DFT results

Crystal  Space group  System  Theory  Calculated band gap [eV]  experimental value
InScO3  C2/m  (100) surface plane, film thickness 11.5 Å  PBEsol  2.03  -
ordered Ga2Te0.5S1.5Se  P1  -  PBE  0.82  -
GeSiCSn  P3m1  (11-20) surface plane, film thickness 5.6 Å  PBE  0.00  -
Bi2Te3  R-3m  -  PBEsol0  1.07  band gap 0.13 eV (tetradymite-type, 300 K)